DFT results

Hf2S5SeZr, nanosheet by SevenNet-l3i5 (machine-learned potential) (remark: doubtful: the cell and its end members may not have kept one structure) -> energy of mixing from Hf2ZrSe6 and Hf2ZrS6 as such sheets 0.678 meV/atom
Hf2ZrSe4S2, sheet by r2SCAN meta-GGA (remark: doubtful: the cell and its end members may not have kept one structure) -> energy of mixing from Hf2ZrSe6 and Hf2ZrS6 as such sheets -0.285 meV/atom